Computed values

## SnGe2 in Cmcm, #63, (001)-oriented surface, 13.7 Å film, hydrogen-capped
DFT-LDA results
DOS near E_F (about ±0.2 eV): 0.056 states/eV per atom

## ScZrP2 in P4/mmm, #123
GGA-PBEsol results
DOS near E_F (about ±0.2 eV): 0.342 states/eV per atom
mean Fermi velocity ⟨v_F⟩: 7.173 10⁵ m/s

## BaAu2GaSi in P4/nmm, #129, (100)-oriented surface, 4.5 Å film
GGA-PBEsol results
remark: doubtful
DOS near E_F (about ±0.2 eV): 0.472 states/eV per atom

## SrCa2Cu9 in C2/m, #12, (100)-oriented surface, 8.4 Å film
GGA-PBEsol results
remark: doubtful: the k-mesh, or the interpolation on it, may be too coarse
DOS near E_F (about ±0.2 eV): 0.396 states/eV per atom

## TiTaW2 in F-43m, #216, (110)-oriented surface, 6.7 Å film
N12 results
DOS near E_F (about ±0.2 eV): 1.301 states/eV per atom

## IrPt4Pd3 in I4/mmm, #139, (100)-oriented surface, 9.7 Å film
r2SCAN+SOC results
remark: doubtful
DOS near E_F (about ±0.2 eV): 1.458 states/eV per atom

## CoPdGe2Si2 in R3m, #160, (11-20)-oriented surface, 4.0 Å film
HSE results
DOS near E_F (about ±0.2 eV): 0.252 states/eV per atom

## Ta2AgF12 in P-1, #2, 2D form, 2 layers
r2SCAN+SOC results
DOS near E_F (about ±0.2 eV): 0.375 states/eV per atom

## RhPt3 in P4/mmm, #123, (110)-oriented surface, 5.8 Å film
GGA-PBEsol results
DOS near E_F (about ±0.2 eV): 1.867 states/eV per atom

## BaScP in P4/nmm, #129
HSE results
DOS near E_F (about ±0.2 eV): 0.518 states/eV per atom

## CoSn4 in Ccce, #68
HSEsol results
DOS near E_F (about ±0.2 eV): 0.314 states/eV per atom

## Sc3Au2Ga4 in C2/m, #12, (001)-oriented surface, 7.3 Å film
r²SCAN results
DOS near E_F (about ±0.2 eV): 0.499 states/eV per atom